Computed values

Within r2SCAN+rVV10, KAuS2 (P4/mbm) is found to have a quadrupole coupling size (Au) of 307 MHz and a highest NQR line (Au) of 159 MHz.
tetragonal AuIrTa2 (P4/mmm) was studied in r2SCAN meta-GGA, where its quadrupole coupling size (Ir) equals 140 MHz, its highest NQR line (Ir) equals 69.9 MHz, its field gradient Vzz (Au) equals -24.5 ×10²¹ V/m², its field gradient's asymmetry (Au) equals 0.00, its quadrupole coupling size (Au) equals 324 MHz and its highest NQR line (Au) equals 162 MHz.
V2Pd5Au (Pbam) was studied in r2SCAN meta-GGA, where its quadrupole coupling size (Au) equals 155 MHz and its highest NQR line (Au) equals 77.6 MHz.
hexagonal Ga3IrLa3Sn2 (P-62m) was studied in r2SCAN meta-GGA, where its quadrupole coupling size (Ir) equals 41.3 MHz and its highest NQR line (Ir) equals 20.7 MHz.
Within r2SCAN meta-GGA, tetragonal F6HgLiPd (P42nm) is found to have a quadrupole coupling size (Hg) of 151 MHz and a highest NQR line (Hg) of 84.7 MHz.
Within r2SCAN meta-GGA, triclinic Cr4KSe8V (P-1) is found to have a quadrupole coupling size (V) of 8.24 MHz and a highest NQR line (V) of 1.75 MHz.
cubic F12Hg4K3 (Im-3) was studied in r2SCAN meta-GGA, where its quadrupole coupling size (Hg) equals 79.4 MHz and its highest NQR line (Hg) equals 39.7 MHz.
LaIrZn2Al (Imm2) was studied in r2SCAN meta-GGA, where its quadrupole coupling size (Ir) equals 232 MHz and its highest NQR line (Ir) equals 124 MHz.
Within r2SCAN meta-GGA, Hf2Ir2Sn (P4/mbm) is found to have a quadrupole coupling size (Ir) of 300 MHz and a highest NQR line (Ir) of 153 MHz.
tetragonal Al9Ir2La (I41/amd) was studied in r2SCAN meta-GGA, where its quadrupole coupling size (Ir) equals 233 MHz and its highest NQR line (Ir) equals 126 MHz.
tetragonal Al6CaIr (P4/mmm) was studied in r2SCAN meta-GGA, where its quadrupole coupling size (Ir) equals 127 MHz and its highest NQR line (Ir) equals 63.6 MHz.
Within r2SCAN meta-GGA, orthorhombic CaIrZn4 (Pmma) is found to have a quadrupole coupling size (Ir) of 268 MHz and a highest NQR line (Ir) of 135 MHz.
Ba2Au6SnSi (R-3m) was studied in r2SCAN meta-GGA, where its quadrupole coupling size (Au) equals 242 MHz and its highest NQR line (Au) equals 121 MHz.
tetragonal CoPt2V (P4/mmm) was studied in r2SCAN meta-GGA, where its quadrupole coupling size (Co) equals 0.614 MHz, its highest NQR line (Co) equals 0.132 MHz, its field gradient Vzz (Pt) equals 8.04 ×10²¹ V/m² and its field gradient's asymmetry (Pt) equals 0.28.
orthorhombic Ga3Ir2Sr (Cmcm) was studied in r2SCAN meta-GGA, where its quadrupole coupling size (Ir) equals 426 MHz and its highest NQR line (Ir) equals 213 MHz.
hexagonal AuGeSm (P63mc) was studied in r2SCAN meta-GGA, where its quadrupole coupling size (Ge) equals 3.56 MHz and its highest NQR line (Ge) equals 0.593 MHz.